First-principles data

MS0 gives tetragonal ZrWN (space group P4/nmm, #129) a DOS within ~0.4 eV of EF of 0.860 states/eV per atom. r2SCAN+rVV10 gives tetragonal BaCaMn2O5 (space group P4/mmm, #123) (remark: not the ground state) a DOS within ~0.4 eV of EF of 0.172 states/eV per atom, a spin polarisation in the vicinity of the Fermi level of 99.29 % and a max. atomic spin moment ms of 3.452 μB. DFT-HSE06 gives a neutral vacant selenium site (VSe) (4-fold site) in monoclinic Sn3TeSe3 (space group P21/m, #11) (28 atoms/cell) a DOS within ~0.4 eV of EF of 0.263 states/eV per atom. mBEEF gives rhombohedral Ag2Cr3TaS8 (space group R-3m, #166) a DOS within ~0.4 eV of EF of 0.099 states/eV per atom, a spin polarisation in the vicinity of the Fermi level of 12.31 % and a max. atomic spin moment ms of 3.045 μB. OFR2 gives Bi substituting for Te (next to 2 Re and 1 Sn) in Re3SnS4Te4 (space group R3m) (1 in 16) a DOS within ~0.4 eV of EF of 0.430 states/eV per atom. DFT-PBEsol predicts that an aluminum dopant on a platinum site (AlPt) (site 2 of 3) in orthorhombic Y2Pt4NiGa3 (space group C222, #21) (1/12 substitution) has a DOS within ~0.4 eV of EF of 0.578 states/eV per atom. r2SCAN+D3(BJ) gives Ti2GaC MAX phase (space group P63/mmc) a DOS within ~0.4 eV of EF of 0.353 states/eV per atom. r2SCAN+SOC gives a neutral vacant yttrium site (VY) in tetragonal YSc2AlC (space group P4/mmm, #123) (30 atoms/cell) a DOS within ~0.4 eV of EF of 0.500 states/eV per atom. DFT-r2SCAN predicts that a niobium dopant on a titanium site (NbTi) (6-fold site) in cubic Ti2Ni (space group Fd-3m, #227) (1/16 substitution) has a DOS within ~0.4 eV of EF of 1.246 states/eV per atom. HISS predicts that orthorhombic LaGe5 (space group Immm, #71) has a DOS within ~0.4 eV of EF of 0.326 states/eV per atom. HISS gives a neutral Au vacancy (site 3 of 3) in NiAu5Cu6 (space group Cmmm) (36-atom cell) a DOS within ~0.4 eV of EF of 0.210 states/eV per atom. rMS-RPBEl predicts that orthorhombic BaSrPd2Pb6 (space group Amm2, #38) has a DOS within ~0.4 eV of EF of 0.382 states/eV per atom. HSEsol predicts that tetragonal Na4TcO5 (space group I4, #79) has a DOS within ~0.4 eV of EF of 0.280 states/eV per atom. rMS-RPBEl predicts that a silicon dopant on an aluminum site (SiAl) (14-fold site) in tetragonal ScTiCu4Al2 (space group P4/mmm, #123) (1/8 substitution) has a DOS within ~0.4 eV of EF of 0.301 states/eV per atom. DFT-PBEsol gives an arsenic dopant on a silicon site (AsSi) in tetragonal Sc3Si2 (space group P4/mbm, #127) (1/12 substitution) a DOS within ~0.4 eV of EF of 0.906 states/eV per atom. AM05 gives tetragonal MnPd5As (space group P4/mmm, #123) a DOS within ~0.4 eV of EF of 0.351 states/eV per atom, a spin polarisation in the vicinity of the Fermi level of 33.37 % and a max. atomic spin moment ms of 3.940 μB.